First-principles data

According to HSE06 hybrid DFT, Te-site I (next to 2 Hg and 2 Mg) in Hg2MgTe3 [#8] (1/18 substitution) (remark: doubtful: it includes the strain energy of another functional's geometry) has a substitutional energy of 0.7 eV.

According to DFT (PBEsol), the (100) face of tantalum diarsenide (TaAs2) [#139] (10.2 Å thick) has a surface energy per unit area of 1.5 J m⁻².

At the r2SCAN meta-GGA level, a slab cut parallel to the (0001) plane of In3Ir2 (about 11 Å thick, with gallium in place of the outermost indium) shows a D(E) averaged from about 0.2 eV below to about 0.2 eV above EF of 0.465 states/eV per atom.

According to HSE06 hybrid DFT, the neutral Se self-interstitial in MnCs2Se2 [#72] (30-atom cell, μi = μi(pure element)) (remark: not the ground state; doubtful: it includes the strain energy of another functional's geometry) has an E_form of 0.5 eV.

At the rMGGAC level, CrV [#74] shows a D(E) averaged from about 0.2 eV below to about 0.2 eV above EF of 0.818 states/eV per atom and a Fermi-surface average of vF of 3.912 10⁵ m/s.

According to r2SCAN meta-GGA, V substituting for Nb (site 2 of 3) in TaNb3N4 [Pmm2] (16.7% V) has a unit-cell parameter a of 2.946 Å, a b-axis length of 5.544 Å, a unit-cell parameter c of 5.103 Å, an average distance from the impurity site to the 6 nearest atoms of 2.173 Å and an atomic volume change ΔΩ/Ω0 of -2.214 %.

According to MS-PBEl, Pt-site Al (next to 3 Pt and 3 Te) in mitrofanovite Pt3Te4 (1/12 substitution) (remark: doubtful: it includes the strain energy of another functional's geometry) has a substitutional energy of 0.4 eV.

At the r2SCAN meta-GGA level, SrCa3Ge2 [Pmc21] shows a heat of formation of -0.7 eV per atom.

At the DFT (PBEsol) level, a slab cut parallel to the (110) plane of Fe2WV (about 8 Å thick, with manganese in place of the outermost iron) (remark: doubtful) shows an average nearest-neighbor distance ⟨dNN⟩ of 2.435 Å, a distance between the outermost atomic planes of 6.208 Å and a distance from a substituted site to the nearest host atom in the film of 2.377 Å.

According to r2SCAN meta-GGA, In-site Zn in delafossite silver indium oxide [#166] (1/7 substitution) (remark: doubtful) has a net magnetic moment of the simulation cell (spin only) of 1 Bohr magnetons.

At the DFT (PBEsol) level, the neutral In self-interstitial in In3Co2Zr3 [#157] (24-atom supercell) shows a D(E) averaged from about 0.4 eV below to about 0.4 eV above EF of 0.666 states/eV per atom.

At the r²SCAN+D3(BJ) level, a 2D slab of ReMoS4 [#8] (1 monolayer) shows an average nearest-neighbor distance ⟨dNN⟩ of 2.372 Å, a distance between the outermost atomic planes of 3.208 Å, a unit-cell parameter a of 3.098 Å and a b-axis length of 11.34 Å.

At the BEEF-vdW level, a slab cut parallel to the (110) plane of Pd2RuHf3 (about 9 Å thick, with platinum in place of the outermost palladium) shows a D(E) averaged from about 0.2 eV below to about 0.2 eV above EF of 0.807 states/eV per atom.

At the rev-vdW-DF2+SOC level, V3SrO8 [#12] shows a calculated band-gap energy of 0.0 eV.

According to DFT (PBEsol), the (10-10) face of Ti2Ge [#189] (11.9 Å thick) has a surface energy per unit area of 2.4 J m⁻².

At the HSE12 level, Hg2As3Br [C2/c] shows a calculated width of the largest electronic gap close to EF of 1.679 eV and a calculated energy of the lowest unoccupied state relative to the highest occupied state of 1.679 eV.

According to HSE06 hybrid DFT, a neutral Al monovacancy (site 2 of 2) in AlLu3O6 [#148] (40-atom cell, μi = μi(pure element)) (remark: doubtful: it includes the strain energy of another functional's geometry) has an E_form of 14.7 eV.

At the PBEsol+DMFT level, Cu-site Ni in CuRh2Zr [#225] (1/8 substitution) shows a long-time d-shell moment in the paramagnet (maximum over sites) of 0.705 Bohr magnetons and a maximum instantaneous local moment of a d shell of 1.186 Bohr magnetons.

At the rev-vdW-DF2 level, In-site Pb (site 2 of 2) in In3Y9N2 [#164] (1/6 substitution) (remark: doubtful: it includes the strain energy of another functional's geometry) shows a substitutional energy of 0.2 eV.

According to DFT (PBEsol), Ni substituting for V in wolframite-type InVO4 [P2/c] (1 in 4) has a net magnetic moment of the simulation cell (spin only) of 1 Bohr magnetons and a maximum local spin moment of 0.249 Bohr magnetons.

At the HSE06 hybrid DFT level, Mn-site Be in manganese aluminum (MnAl) [#221] (with 12.5% beryllium) shows a D(E) averaged from about 0.4 eV below to about 0.4 eV above EF of 0.249 states/eV per atom, a spin polarization near the Fermi level of -58.06 %, a net magnetic moment of the simulation cell (spin only) of 24.37 Bohr magnetons and a maximum local spin moment of 3.822 Bohr magnetons.

At the HSE06 hybrid DFT level, Co5FeMn [#10] shows a calculated band-gap energy of 0.0 eV.

According to HSE06 hybrid DFT, the (110) face of HfSc2Mg [#123] (9.0 Å thick) (remark: doubtful: it includes the strain energy of another functional's geometry) has a surface energy per unit area of 1.3 J m⁻².

According to r2SCAN meta-GGA, a neutral Pt-on-Ir antisite (4-fold site) in Ga4PtIr3Sr2 [#115] (30-atom supercell) has a mean outward relaxation of the nearest neighbours around the defect of 0.045 Å and a greatest distance moved by any host atom of 0.047 Å.

According to DFT (PBEsol), a neutral Mn monovacancy in MnRbP [#129] (24-atom cell, μi = μi(pure element)) (remark: doubtful: the run may have ended in a false, metastable or unconverged electronic or spin state) has an E_form of 1.5 eV.

At the r²SCAN+SOC level, a neutral Al vacancy (site 1 of 3) in Ba2Al4Si3Ge [P-4m2] (30-atom cell) shows a D(E) averaged from about 0.4 eV below to about 0.4 eV above EF of 0.264 states/eV per atom.

At the DFT (PBEsol) level, the (100) face of ZnCuMg4 [#97] (16.4 Å thick) shows a surface energy per unit area of 1.0 J m⁻².

According to HSE06 hybrid DFT, AgTi2Zr3 [#123] has a D(E) averaged from about 0.4 eV below to about 0.4 eV above EF of 0.833 states/eV per atom.

At the rev-vdW-DF2 level, Sn2MoNbS8 [#25] shows a D(E) averaged from about 0.4 eV below to about 0.4 eV above EF of 0.477 states/eV per atom.

According to r2SCAN meta-GGA, AlAu2Y3Mg3 [#157] (remark: doubtful: the k-mesh, or the interpolation on it, may be too coarse) has a unit-cell parameter a of 7.788 Å and a unit-cell parameter c of 3.933 Å.

At the HSE06 hybrid DFT level, Sn-site Ga in Bi2SnPd6 [#8] (1/4 substitution) shows a substitutional energy of 0.2 eV.

According to r²SCAN+D3(BJ), Hf-site Ti (site 2 of 2) in SnTaHf2S8 [#156] (1/8 substitution) has a substitutional energy of 1.0 eV.